[HSE06+D3(BJ)] NbS2 in R-3m, at a pressure of 1 GPa: DOS within ~0.2 eV of EF = 0.446 states/eV per atom, Fermi velocity averaged over the Fermi surface = 5.769 10⁵ m/s
[r2SCAN+rVV10] SnNi3 in I4/mmm, ε_biax = -3% in the (110) plane: DOS within ~0.2 eV of EF = 0.617 states/eV per atom, Fermi velocity averaged over the Fermi surface = 4.293 10⁵ m/s, total energy per atom referenced to zero strain = 20.00 meV/atom, mean in-plane stress (negative in compression) = -7.929 GPa
[LAK] GaAuTiSc in P4mm: DOS within ~0.2 eV of EF = 0.821 states/eV per atom, Fermi velocity averaged over the Fermi surface = 3.083 10⁵ m/s
[DFT (PBEsol)] CrVMoNbC2 in P4mm: DOS within ~0.2 eV of EF = 0.530 states/eV per atom, arithmetic mean of the Voigt and Reuss shear moduli = 161.3 GPa, Young's modulus E in the Hill approximation = 405.6 GPa, C11 = 478.8 GPa, C12 = 235.9 GPa, C13 = 145.6 GPa
[r2SCAN+SOC] InAl2NAs2 in Cm, at 8 GPa: DOS within ~0.2 eV of EF = 0.046 states/eV per atom
[HSE06 hybrid DFT] Ti4AsSbBi2 in P2/m: DOS within ~0.2 eV of EF = 0.420 states/eV per atom
[mBEEF] Al4Si in I4/m: DOS within ~0.2 eV of EF = 0.374 states/eV per atom
[HSE06 hybrid DFT] CrAu3 in Pm-3m: DOS within ~0.2 eV of EF = 0.236 states/eV per atom, spin polarisation of the electronic states near the Fermi level = -33.14 %, maximum spin magnetic moment on a single atom = 4.009 μB